formula; space group; method; theoretical G0W0+SOC direct band gap [eV]; theoretical difference between the direct and fundamental band gaps (G0W0+SOC) [eV]
LiGe2P3; Cmc2_1, no. 36; G0W0@r2SCAN (with r2SCAN's spin-orbit coupling added); 2.19; 0.39
SrMg2As2; P-3m1; G0W0@r2SCAN (with r2SCAN's spin-orbit coupling added); 2.67; 0.30
BaGe7N10; Pc, no. 7; G0W0@r2SCAN (with r2SCAN's spin-orbit coupling added); 4.28; 0.12
CdAlBO4; Pnma, no. 62; G0W0@r2SCAN (with r2SCAN's spin-orbit coupling added); 5.92; 0.11
InGaS3; Cmc2_1, no. 36; G0W0@r2SCAN (with r2SCAN's spin-orbit coupling added); 3.17; 0.15
Mg6Se5S; C2/m, no. 12; G0W0@r2SCAN (with r2SCAN's spin-orbit coupling added); 3.80; 0.27
cation-ordered wurtzite Zn3WN4; -; G0W0@r2SCAN (with r2SCAN's spin-orbit coupling added); 4.07; 0.25
MgZn3Te4; P-4m2; G0W0@r2SCAN (with r2SCAN's spin-orbit coupling added); 2.57; 0.00